Calculated properties

According to DFT-HSE06, a substitutional nitrogen impurity at the oxygen site in tungsten trioxide (#14) (4e site, 2 × W at avg. 1.97 Å, all Δμ = 0 vs. the pure elements) (remark: not checked against measurements) has a formation energy (E$_F$ = E$_g$/2) of 2.74 eV, a ground-state defect charge for E$_F$ − E$_V$ = E$_g$/2 of 5 e, a formation energy (charge +6, Fermi level at VBM) of -5.51 eV, a formation energy (charge +5, Fermi level at VBM) of -5.17 eV and a formation energy (charge -1, Fermi level at VBM) of 6.42 eV.
According to rev-vdW-DF2 with HSE06 band edges, a substitutional rhenium impurity at the zinc site in zinc selenide (each chemical potential set to the energy per atom of the pure element) (remark: not checked against measurements) has a formation energy (E$_F$ = E$_g$/2) of 4.38 eV and a ground-state defect charge for E$_F$ − E$_V$ = E$_g$/2 of 1 e.
According to r²SCAN+rVV10 with HSE06 band edges, Ta on Ge's site in Ge4Se3S (P-1) (an ordered alloy, on the 2i site with 1 S + 2 Se neighbours at a mean 2.53 Å, with the pure elements as reservoirs) (remark: not checked against measurements) has a formation energy (E$_F$ = E$_g$/2) of 0.74 eV and a ground-state defect charge for E$_F$ − E$_V$ = E$_g$/2 of 0.00 e.
According to rev-vdW-DF2 with HSE06 band edges, a substitutional lead impurity at the aluminum site in luzonite Ga$_3$AlAs$_4$ (chemically ordered alloy, elemental reservoirs (Δμ$_i$ = 0 for all species)) (remark: not checked against measurements) has a formation energy (E$_F$ = E$_g$/2) of 2.14 eV and a ground-state defect charge for E$_F$ − E$_V$ = E$_g$/2 of 1 e.
At the r²SCAN with HSE06 band edges level, a substitutional bismuth impurity at the magnesium site in MgZn$_7$Se$_8$ (#216) (chemically ordered alloy, elemental reservoirs (Δμ$_i$ = 0 for all species)) (remark: not checked against measurements) shows a formation energy (E$_F$ = E$_g$/2) of 3.45 eV and a ground-state defect charge for E$_F$ − E$_V$ = E$_g$/2 of 1 e.
According to DFT-HSE06, a substitutional tungsten impurity at the gallium site in GaAlSb$_2$ (#115) (chemically ordered alloy, elemental reservoirs (Δμ$_i$ = 0 for all species)) (remark: a hybrid suits this metal reservoir poorly; not checked against measurements) has a formation energy (E$_F$ = E$_g$/2) of 4.18 eV, a ground-state defect charge for E$_F$ − E$_V$ = E$_g$/2 of 1 e, a formation energy (charge +1, Fermi level at VBM) of 3.64 eV, a formation energy (charge 0, Fermi level at VBM) of 4.27 eV and a formation energy (charge -1, Fermi level at VBM) of 5.25 eV.
At the rev-vdW-DF2 with HSE06 band edges level, a substitutional erbium impurity at the indium site in InAlP$_2$ (#115) (each chemical potential set to the energy per atom of the pure element) (remark: the guest's 4f shell is frozen; not checked against measurements) shows a formation energy (E$_F$ = E$_g$/2) of -1.00 eV and a ground-state defect charge for E$_F$ − E$_V$ = E$_g$/2 of 0.00 e.
According to r²SCAN with HSE06 band edges, a substitutional tungsten impurity at the magnesium site in MgZn$_3$Se$_4$ (#215) (chemically ordered alloy, elemental reservoirs (Δμ$_i$ = 0 for all species)) (remark: not checked against measurements) has a formation energy (E$_F$ = E$_g$/2) of 5.03 eV and a ground-state defect charge for E$_F$ − E$_V$ = E$_g$/2 of 2 e.